Simulation summary

At the rev-vdW-DF2 level, AlO on Mo(111) shows a nearest surface Mo distance from adsorbate Al of 2.68 angstrom, a nearest surface Mo distance from adsorbate O of 2.08 angstrom and an aluminum–oxygen bond length in the adsorbate of 1.83 angstrom.